Computed values

We ran r²SCAN on tetragonal Ir3TiLa2Si4 (P-4m2, #115) and found that its field gradient Vzz (La) is 4.21 ×10²¹ V/m², its field gradient's asymmetry (La) is 0.08, its quadrupole coupling size (La) is 21.0 MHz, its highest NQR line (La) is 4.49 MHz, its field gradient Vzz (Ti) is 2.18 ×10²¹ V/m² and its field gradient's asymmetry (Ti) is 0.00.
We ran r²SCAN+rVV10 on tetragonal SnCs4S4 (P42/nmc, #137) and found that its volume is 37.9 Å³ per atom.
When monoclinic C10H11BrO (P21, #4) is calculated with r²SCAN+rVV10, the quadrupole coupling size (Br) is 506 MHz and the highest NQR line (Br) is 253 MHz.
When hexagonal Ni3Sc2Ge (P63/mmc, #194) is calculated with r²SCAN, the width of hyperbolic range is 0.00 eV and the mean interband ε2 from 800 to 2500 nm is 41.
We ran r²SCAN on orthorhombic Pd2NiCa2 (Immm, #71) and found that its field gradient Vzz (Ca) is -2.34 ×10²¹ V/m², its field gradient's asymmetry (Ca) is 0.55, its quadrupole coupling size (Ca) is 2.31 MHz, its highest NQR line (Ca) is 0.478 MHz, its field gradient Vzz (Ni) is -0.89 ×10²¹ V/m² and its field gradient's asymmetry (Ni) is 0.43.
We ran r²SCAN+rVV10 on monoclinic Hg3Cs2Cl8 (C2/m, #12) and found that its volume is 33.7 Å³ per atom.
We ran r²SCAN+rVV10 on triclinic Ga2HgTeS3 (P1, #1) and found that its formation energy is -0.58 eV per atom.
We ran r²SCAN+rVV10 on tetragonal SbF3 (P4/nmm, #129) and found that its hole mass (in the ab plane) is 0.42 m_e and its hole mass (along c) is 1.7 m_e.
We ran r²SCAN+rVV10 on triclinic C14H22N2NiO4S4 (P-1, #2) and found that its quadrupole coupling size (Ni) is 48.2 MHz and its highest NQR line (Ni) is 24.1 MHz.
When rhombohedral Ti2PSe2 (R-3m, #166) is calculated with r²SCAN+rVV10, the volume is 19.1 Å³ per atom.
When tetragonal Fe5Cr4 (I4/mmm, #139) is calculated with r²SCAN, the magnetisation is 1.24 T and the spin polarisation at Fermi level is 22 %.
We ran r²SCAN on Cs3Re2SF10 (I4/mmm) and found that its computed band gap is 0.00 eV.